Computed values

[SevenNet-l3i5 (machine-learned potential)] Y₂ScAlN₄ (space group I4/mmm) (remark: without LO-TO splitting): ω_max(Γ) = 621 1/cm
[WC] Hf2TiC3 (space group P2/m): computed band-gap energy = 0.00 eV